Calculated properties

Compound & Space group & Method & Remark & Conduction-band effective mass [m₀] \\
\hline
AlBi2O6Sc & R-3, no. 148 & DFT-r2SCAN & - & 0.51 \\
AsKTe2 & R3m, no. 160 & TPSS & - & 0.12 \\
K3SbTe3 & R3m, no. 160 & MGGAC & - & 0.58 \\
AlGa2P2Sb & Cm, no. 8 & DFT-r2SCAN & - & 0.26 \\
Ag2MgSiTe4 & I-4, no. 82 & DFT-HSE06 & - & 0.15 \\
CdPb2Se2Te & P3m1, no. 156 & DFT-PBEsol & doubtful: the gap is so narrow that the bands may be inverted & 0.20 \\
HgInSe & P-6m2 & DFT-r2SCAN & - & 0.57 \\
Cd2MgSTe2 & P3m1 & PBEsol+D3(BJ) & - & 0.12 \\